DFT results

Within PBEsol, YbAs<sub>2</sub>O<sub>4</sub>Cl (No. 14) is found to have a PBEsol gap of the bands other than f, at the valence in the Hubbard-I limit of 2.8 eV. USeS (No. 62) was studied in PBEsol, where its PBEsol gap of the bands other than f, at the valence in the Hubbard-I limit equals 0.0 eV.